Calculated properties

## a regular Si-N bond near the interface of nitrided SiO2 on 4H-SiC(11-20), 0.8 Å into the 4H-SiC from interface 1, total charge 0, reaction: among the atoms of Si-N + H2O, a step that breaks Si-O and O-H and forms Si-O, Si-O and N-H
r2SCAN results
remark: one path at one site in one model; a more direct path may be much lower; only H's modes are counted; not checked against measurements
zero-point energy correction to the forward activation energy, with hydrogen: -0.136 eV
zero-point vibrational energy (ZPVE) correction to the forward barrier height, deuterium case: -0.096 eV
zero-point shift of the backward barrier, protium: -0.126 eV
ΔZPE‡_rev (D): -0.089 eV
reaction-energy shift from zero-point motion for ¹H: -0.009 eV
ZPE(final state) − ZPE(initial state), D isotope: -0.007 eV

## Si DB backed by three N atoms near the interface of Si3N4 with the polar faces of GaN, 5.1 Å into the amorphous Si3N4 from interface 2, the N face, (000-1), of GaN against Si3N4, total charge 0, reaction: Si-H + HF → Si-F + H2
r2SCAN results
remark: one path at one site in one model; only H's modes are counted; not checked against measurements
zero-point energy correction to the forward activation energy, with hydrogen: -0.126 eV
zero-point vibrational energy (ZPVE) correction to the forward barrier height, deuterium case: -0.089 eV
zero-point shift of the backward barrier, protium: -0.092 eV
ΔZPE‡_rev (D): -0.065 eV
reaction-energy shift from zero-point motion for ¹H: -0.034 eV
ZPE(final state) − ZPE(initial state), D isotope: -0.024 eV

## (001) silicon with a SiO2 overlayer, Si dangling bond (backed by three Si, a model of the Pb1 centre) near the interface, 0.6 Å into the Si from interface 2, total charge 0, reaction: Si-H + H′2 → Si-H′ + HH′
r2SCAN results
remark: one path at one site in one model; only H's modes are counted; the same calculation in HSE06 missed its lab check
zero-point energy correction to the forward activation energy, with hydrogen: -0.028 eV
zero-point vibrational energy (ZPVE) correction to the forward barrier height, deuterium case: -0.020 eV
zero-point shift of the backward barrier, protium: -0.021 eV
ΔZPE‡_rev (D): -0.015 eV
reaction-energy shift from zero-point motion for ¹H: -0.007 eV
ZPE(final state) − ZPE(initial state), D isotope: -0.005 eV

## a regular O atom near the interface of amorphous SiO2 on amorphous InGaZnO4 (model 2), 3.2 Å into the amorphous InGaZnO4 from interface 1, total charge +1, reaction: O-H → H on another O, sought towards the channel's middle
r2SCAN results
remark: one path at one site in one model; only H's modes are counted; not checked against measurements
zero-point energy correction to the forward activation energy, with hydrogen: -0.136 eV
zero-point vibrational energy (ZPVE) correction to the forward barrier height, deuterium case: -0.097 eV
zero-point shift of the backward barrier, protium: -0.149 eV
ΔZPE‡_rev (D): -0.106 eV
reaction-energy shift from zero-point motion for ¹H: 0.013 eV
ZPE(final state) − ZPE(initial state), D isotope: 0.009 eV